Crystal & Case & Functional & Remark & Result \\
\hline
5-atom cobalt cluster on the (111) surface of iridium & lowest form found, unreacted with the surface & RPBE & the same calculation in r2SCAN+rVV10 missed its lab check & cluster binding energy per atom vs. separated adatoms on the surface (positive = bound) 0.38 eV; E_(N−1) + E$_{1}$ − E$_{N}$ (adsorbed clusters and isolated adatom) 0.70 eV; energy per metal atom referenced to the bulk phase of the metal 0.54 eV; cohesive energy per atom of the adsorbed cluster, including its bonding to the surface, vs. free atoms (positive = bound) 3.81 eV; E_3 + E_2 − E$_{N}$ (adsorbed clusters, N the total number of atoms) 0.76 eV \\
CH$_{3}$-covered Si/Ti-terminated Ti$_{5}$Si$_{3}$(0001) & 1.44 nm² cell & rev-vdW-DF2 & not checked against measurements; the surface itself rearranges & average adsorption energy per adsorbate at a coverage of 11.8 nm⁻² (negative if bound) -1.53 eV \\
Si$_{4}$O$_{5}$N$_{2}$-covered Si(001) & Si atom (bonded to 4 Si at 2.34 to 2.58 Å; 0.7 Å from the defect's centre; 4.5 Å into the Si from the interface) at a Si vacancy (charge -1; spin moment 1 μB; 5.1 Å into the Si from the interface) in a stack & PBEsol ΔSCF on HSE06 geometries & atoms' shifts narrowly missed their lab check; one small model of the interface; the mean of any spin-split line; atoms move off their sites; the defect has rebonded away from its first site; includes a move of the unpaired electrons, which photoemission may not show; the frozen core made Si's shifts 12% too large in test molecules & Si 2p BE shift (zero at the mean line inside defect-free Si) -0.28 eV \\
atomic Zn on Mo(110) & - & detailed balance with unit sticking on RPBE//rev-vdW-DF2 & the same calculation in rev-vdW-DF2 missed its lab check on binding energies & common logarithm of the desorption rate coefficient k$_{des}$ in s⁻¹ at 200 °C 2.3; common logarithm of the desorption rate coefficient k$_{des}$ in s⁻¹ at 300 °C 4.3; common logarithm of the desorption rate coefficient k$_{des}$ in s⁻¹ at 400 °C 5.7 \\
bilayer-stepped 4H-SiC(0001), otherwise H-saturated & reaction N2(g) → N2* (addition to dangling bonds; one N atom bonds to each site) at an atom of a step's edge and the lower terrace's nearest (bare C and bare Si), 2.62 nm² cell & RPBE//r2SCAN+rVV10 & not checked against measurements; one of the step's bonds has already formed & ΔE$_{ads}$ before reaction (negative if bound) -0.04 eV \\
P-4m2 phase of Si$_{3}$Ge with arsenic substituted for 3.12% of its germanium atoms (3.8×10²⁰ dopants per cm³) & ordered alloy, periodic array of neutral dopants, at the undoped r2SCAN lattice, no spin-orbit coupling & TASK on r2SCAN geometries & the same calculation in HSE06 missed its lab check & theoretical E$_{g}$(doped) − E$_{g}$(undoped), taken between host-like band edges -0.077 eV \\
HfO$_{2}$:Al (Pca2₁, 6.25% cation-site substitution, 1.56% of O sites vacant for charge balance) & (111) film at +1% biaxial strain, one quasi-random Hf30Al2O63 cell, uniform polarization reversal through the tetragonal structure & r2SCAN+rVV10 & the tetragonal structure is distorted & volume per cation at the transition state 33.41 Å³; theoretical electronic band gap (at the transition state) 4.36 eV \\
InGaZnO4 (R3m) with Sn on 6.25% of the In sites (7.7×10²⁰ cm⁻³) & crystal with Ga and Zn in separate layers, periodic array of neutral dopants, at the undoped r2SCAN lattice, no spin-orbit coupling & TASK on r2SCAN geometries & the same calculation in HSE06 missed its lab check & Fermi level relative to the valence band maximum 3.461 eV; absorption-edge blueshift 0.792 eV; electron optical mass 0.409 m_e; plasma energy E$_{p}$ without background dielectric screening 1.61 eV \\
a-In–Ga–Zn–O with cation ratio In:Ga:Zn = 5:1:3 & Ga atom (bonded to 4 O at 1.81 to 1.92 Å), defect-free, quenched sample 3 & r2SCAN meta-GGA & such values missed their lab check; a learned potential made the glass & NQCC C_Q for Ga-71 17.3 MHz; asymmetry parameter of the nuclear quadrupole interaction 0.40 \\
amorphous In-Ga-Zn oxide (In:Ga:Zn = 1:1:4) & Zn atom (neighbours O at 1.93, 1.95 and 1.95 Å; nearest metal Zn at 2.85 Å; 1.87 Å from the defect) at an O vacancy (charge +1; the missing O was bonded to 4 Zn; nearest metals Zn at 1.9 Å, Zn at 1.9 Å, Zn at 2.7 Å, Zn at 2.7 Å and Zn at 3.4 Å) & LAK on r2SCAN geometries & a learned potential made the glass; it may ionize in a larger cell; this form is never the stable one in HSE06 & s-like net spin within the atom's PAW radius 0.022 electrons; p-orbital spin population in the atom's PAW sphere 0.032 electrons; on-site d spin population (PAW sphere) 0.017 electrons \\
CH$_{3}$CHCHCCH(ads) on IrAl(110) with Al/Ir termination & - & detailed balance with unit sticking on rev-vdW-DF2 & this method missed its lab check on binding energies & common logarithm of the desorption rate coefficient k$_{des}$ in s⁻¹ at 200 °C -10.0; common logarithm of the desorption rate coefficient k$_{des}$ in s⁻¹ at 300 °C -4.8; common logarithm of the desorption rate coefficient k$_{des}$ in s⁻¹ at 400 °C -1.1 \\
bare NiSi (010) substrate (Pnma axes, b < a, c) & surface Ni atom (bonded to 6 Si, and to Zn of the adsorbate; 1.3 Å below the adsorbate-free surface's top heavy atom) beside reacted ZnMe2 (split into CH3Zn (on Ni and Si) and CH3 (on Si)), coverage 0.89 per nm² & r2SCAN+rVV10 & the thin slab distorts; the surface is metastable, as it has a lower form; other products may be lower & min. Ni-Si bond distance 2.32 Å; longest Ni–Si bond length 2.50 Å; Ni–Zn bond length to the adsorbate 2.76 Å \\
h-Al$_{2}$Ti & (111) top surface, current along [10-1], single crystal with fully diffuse surfaces, with the a axis shorter than b & r2SCAN + a Boltzmann size-effect model & not checked against measurements; its bulk resistivity comes from a calculation that missed its lab check & ρ(295 K) of a square wire, w = h = 5 nm 60.6 uOhm cm; ρ(295 K) of a square wire, w = h = 10 nm 38.6 uOhm cm; ρ(295 K) of a square wire, w = h = 20 nm 27.4 uOhm cm \\
amorphous TiO$_{2}$ with 4.1 OH per 100 Å² of surface & reaction [C6H6N]* + MoCl5 → Cl* + [C6H6N]MoCl4 at a full inhibitor layer of aniline (bound by aniline + OH* → C6H6N* + H2O; 2.7 per nm²), less one molecule per cell,, 1.46 nm² cell & r2SCAN+rVV10 & not checked against measurements; one patch of a glass that a learned potential made; the separated products may be too high & ΔE$_{r}$ for non-interacting reactants going to non-interacting products -0.88 eV \\
β-N$_{4}$Si$_{3}$ & H-vacancy pair (H$_{\mathrm{i}}$–Va$_{\mathrm{Si}}$), in its lowest form at each charge & r2SCAN meta-GGA & not checked against measurements & lowest principal elastic dipole moment at charge -3 and E$_{F}$ = E$_{v}$ (positive sign: defect expands the lattice) 2.9 eV; middle eigenvalue of the elastic dipole tensor, charge state -3, E$_{F}$ at the valence band maximum (positive for lattice expansion) 9.7 eV; P$_{max}$(q = -3, E$_{F}$ = E$_{VBM}$), largest eigenvalue of the elastic dipole tensor (positive = expansion) 12.5 eV \\
w-AlN & Si substituting for Al (Si$_{\mathrm{Al}}$), charge 0, spin 1/2, about Cs symmetry, nucleus: Al with 4 N at 1.87 to 1.90 Å, 3.13 Å from the atom with the most spin, mean of 2 alike & HSE06 hybrid DFT & this charge is never the stable one & ²⁷Al quadrupolar coupling constant -2.35 MHz; nuclear quadrupole coupling asymmetry η 0.65; local spin population from Voronoi analysis 0.013 electrons; spin-up minus spin-down s occupation in the atom's PAW sphere 0.003 electrons; p-orbital spin population in the atom's PAW sphere 0.003 electrons; integrated d spin density inside the atomic PAW sphere 0.002 electrons \\